Simulation summary

Crystal & Space group & Functional & Remark & Energy of mixing ΔE_mix (reference states: Sn3Ge3Si4 and Pb3Ge3Si4, both in space group Cm) [meV per atom] \\
\hline
Sn3Pb3Ge6Si8 & Pm & HSE06 & doubtful: it includes the strain energy of another functional's geometry & 4.521 \\
Sn2PbGe3Si4 & Pm & HSE06 & doubtful: it includes the strain energy of another functional's geometry & 2.064 \\